Calculated properties

r2SCAN predicts that Au5Mg (#12) has a shear modulus of 23.8 GPa, a Young's modulus of 67.4 GPa, a Poisson ratio of 0.42, a density of 16.1 g/cm³, a hydrostatic bulk modulus of 135 GPa and a universal anisotropy index of 0.78. r2SCAN predicts that Ga2Zn2O5 (#160) has a shear modulus of 53.0 GPa, a Young's modulus of 145 GPa, a Poisson ratio of 0.37, a density of 5.94 g/cm³, a hydrostatic bulk modulus of 184 GPa and a universal anisotropy index of 0.69. r2SCAN gives Fe4Ge (#2) a shear modulus of 72.1 GPa, a Young's modulus of 189 GPa, a Poisson ratio of 0.31, a density of 8.11 g/cm³, a hydrostatic bulk modulus of 167 GPa and a universal anisotropy index of 2.1. r²SCAN+U gives VCa2O4 (#55) a shear modulus of 80.3 GPa, a Young's modulus of 203 GPa, a Poisson ratio of 0.27, a density of 3.89 g/cm³, a hydrostatic bulk modulus of 144 GPa and a universal anisotropy index of 0.31. r²SCAN+U predicts that CoZnF4 (#14) has a shear modulus of 36.4 GPa, a Young's modulus of 99.0 GPa, a Poisson ratio of 0.36, a density of 4.77 g/cm³, a hydrostatic bulk modulus of 114 GPa and a universal anisotropy index of 2.7. r2SCAN gives Nb2RuPtSn2 (I-42d) a shear modulus of 69.9 GPa, a Young's modulus of 185 GPa, a Poisson ratio of 0.32, a density of 9.98 g/cm³, a hydrostatic bulk modulus of 173 GPa and a universal anisotropy index of 0.01. r2SCAN predicts that Ir6TiZr5 (#12) has a shear modulus of 72.5 GPa, a Young's modulus of 194 GPa, a Poisson ratio of 0.34, a density of 12.9 g/cm³, a hydrostatic bulk modulus of 201 GPa and a universal anisotropy index of 0.78. r²SCAN+U predicts that FeMn3O8 (#186) has a shear modulus of 80.0 GPa, a Young's modulus of 201 GPa, a Poisson ratio of 0.26, a density of 4.69 g/cm³, a hydrostatic bulk modulus of 134 GPa and a universal anisotropy index of 0.31. r2SCAN predicts that IrLa2Ge2 (#12) has a shear modulus of 31.5 GPa, a Young's modulus of 83.5 GPa, a Poisson ratio of 0.33, a density of 8.56 g/cm³, a hydrostatic bulk modulus of 78.5 GPa and a universal anisotropy index of 0.66. r²SCAN+U gives GaFeMnO4 (#74) a shear modulus of 66.3 GPa, a Young's modulus of 177 GPa, a Poisson ratio of 0.34, a density of 5.30 g/cm³, a hydrostatic bulk modulus of 179 GPa and a universal anisotropy index of 0.78. r²SCAN+rVV10 gives C7H9LiO9S (#2) a shear modulus of 9.9 GPa, a Young's modulus of 25.9 GPa, a Poisson ratio of 0.31, a density of 1.86 g/cm³, a hydrostatic bulk modulus of 16.5 GPa and a universal anisotropy index of 12. r²SCAN+rVV10 gives Si3Cl8 (#219) a shear modulus of 5.7 GPa, a Young's modulus of 14.1 GPa, a Poisson ratio of 0.23, a density of 2.00 g/cm³, a hydrostatic bulk modulus of 8.8 GPa and a universal anisotropy index of 0.08. r2SCAN predicts that AlZnMn4C2 (#187) has a shear modulus of 102 GPa, a Young's modulus of 248 GPa, a Poisson ratio of 0.22, a density of 6.12 g/cm³, a hydrostatic bulk modulus of 146 GPa and a universal anisotropy index of 0.04. r2SCAN gives AlTi4Si7 (#119) a shear modulus of 116 GPa, a Young's modulus of 270 GPa, a Poisson ratio of 0.17, a density of 4.00 g/cm³, a hydrostatic bulk modulus of 133 GPa and a universal anisotropy index of 0.30. r²SCAN+rVV10 gives Nb2TaS6 (#12) a shear modulus of 26.0 GPa, a Young's modulus of 65.6 GPa, a Poisson ratio of 0.26, a density of 5.15 g/cm³, a hydrostatic bulk modulus of 37.4 GPa and a universal anisotropy index of 8.7. r2SCAN predicts that Pd2CaGe (#63) has a shear modulus of 30.3 GPa, a Young's modulus of 79.9 GPa, a Poisson ratio of 0.32, a density of 7.23 g/cm³, a hydrostatic bulk modulus of 72.5 GPa and a universal anisotropy index of 1.3. r²SCAN+rVV10 gives C18H24Au2Cl2N8P2 (P-1) a shear modulus of 3.3 GPa, a Young's modulus of 9.1 GPa, a Poisson ratio of 0.38, a density of 2.40 g/cm³, a hydrostatic bulk modulus of 12.0 GPa and a universal anisotropy index of 3.5. r2SCAN predicts that InPd5Ge (#123) has a shear modulus of 55.5 GPa, a Young's modulus of 149 GPa, a Poisson ratio of 0.34, a density of 10.6 g/cm³, a hydrostatic bulk modulus of 160 GPa and a universal anisotropy index of 0.36. r2SCAN predicts that Al8CoHf2 (#123) has a shear modulus of 81.4 GPa, a Young's modulus of 199 GPa, a Poisson ratio of 0.22, a density of 5.92 g/cm³, a hydrostatic bulk modulus of 120 GPa and a universal anisotropy index of 0.02. r2SCAN gives Na2AsH (I4mm) a shear modulus of 11.5 GPa, a Young's modulus of 29.3 GPa, a Poisson ratio of 0.27, a density of 2.34 g/cm³, a hydrostatic bulk modulus of 21.0 GPa and a universal anisotropy index of 1.0. r2SCAN predicts that Sc6SiP2Se3 (#12) has a shear modulus of 61.0 GPa, a Young's modulus of 149 GPa, a Poisson ratio of 0.22, a density of 4.14 g/cm³, a hydrostatic bulk modulus of 89.8 GPa and a universal anisotropy index of 0.35. r2SCAN gives V4CrMn3 (P4/mmm) a shear modulus of 85.1 GPa, a Young's modulus of 199 GPa, a Poisson ratio of 0.17, a density of 6.77 g/cm³, a hydrostatic bulk modulus of 99.6 GPa and a universal anisotropy index of 0.28. r²SCAN+rVV10 gives ScCuCaTe3 (#11) a shear modulus of 19.7 GPa, a Young's modulus of 51.5 GPa, a Poisson ratio of 0.31, a density of 5.47 g/cm³, a hydrostatic bulk modulus of 44.5 GPa and a universal anisotropy index of 3.0. r²SCAN+rVV10 gives NbAg3Te2S2 (#35) a shear modulus of 12.0 GPa, a Young's modulus of 31.4 GPa, a Poisson ratio of 0.30, a density of 5.26 g/cm³, a hydrostatic bulk modulus of 26.3 GPa and a universal anisotropy index of 1.4.